HSE06 hybrid DFT gives monoclinic lithium metaantimonate (LiSbO$_3$) in C2/m a calculated minimum direct energy gap of 5.00 eV, a calculated density of 4.94 g/cc and a formation energy with respect to competing phases of 50 meV per atom.
r2SCAN meta-GGA predicts that Ba2AuBi in Fm-3m has a q$_{Bader}$(Au) of -1.03 e.
r2SCAN meta-GGA gives rhombohedral Mn$_2$Co$_5$Sb in R$\bar{3}$m a magnetic moment per atom of 1.93 Bohr magnetons per atom.
DFT (PBE) predicts that NaMn2F6 in C2/m has a max. atomic moment of 3.66 μB, a μ_0M_s of 0.82 T and a ferromagnetic stabilization energy relative to the lowest competing magnetic order of 0.0 meV per magnetic atom.
r2SCAN meta-GGA predicts that cubic Ba$_2$MnTcO$_6$ in Fm$\bar{3}$m has a magnetic moment per atom of 0.06 Bohr magnetons per atom.
DFT (PBE) gives hexagonal Hf$_2$Al$_3$C$_4$ in P6$_3$/mmc a formation energy per atom of -0.48 eV atom⁻¹.
r²SCAN+rVV10 gives Au(AsF6)F2 in P-1 a calculated density of 5.07 g/cc, a formation energy with respect to competing phases of 27 meV per atom and an energy of cohesion of 3.18 eV atom⁻¹.
r²SCAN+U gives Mn2CrVO8 in Immm a max. atomic moment of 2.54 μB, a μ_0M_s of 0.00 T and a ferromagnetic stabilization energy relative to the lowest competing magnetic order of -20 meV per magnetic atom.
DFT (PBE) predicts that orthorhombic Cs$_2$BaTe$_2$ in Cmc2$_1$ has a calculated minimum direct energy gap of 2.13 eV.
r2SCAN meta-GGA predicts that orthorhombic TaVO$_4$ in Cmmm has an atomic volume of 11.1 Å³ per atom.
DFT (PBE) gives hexagonal ErPdSn in P$\bar{6}$2m a calculated density of 10.04 g/cc, a formation energy with respect to competing phases of -98 meV per atom and an electronic DOS g(E$_F$) of 0.41 per eV per atom.
r2SCAN meta-GGA predicts that cubic LuBiF$_6$ in Fm$\bar{3}$m has an atomic volume of 21.3 Å³ per atom.
r²SCAN+U fit to orders, Monte Carlo gives tetragonal NiPdF$_4$ in I$\bar{4}$m2 an antiferromagnetic ordering temperature T_N by total-energy mapping of 209 K.
r²SCAN+U gives orthorhombic LiCr$_2$O$_4$ in Pmn2$_1$ a formation energy per atom of -2.27 eV atom⁻¹.
HSE06 hybrid DFT predicts that rhombohedral SrHg(CO$_3$)$_2$ in R$\bar{3}$ has a calculated minimum direct energy gap of 4.51 eV.
r²SCAN+U gives triclinic Rb$_3$NiO$_2$(O$_2$)$_2$ in P$\bar{1}$ a max. atomic moment of 0.78 μB, a μ_0M_s of 0.06 T and a ferromagnetic stabilization energy relative to the lowest competing magnetic order of -1 meV per magnetic atom.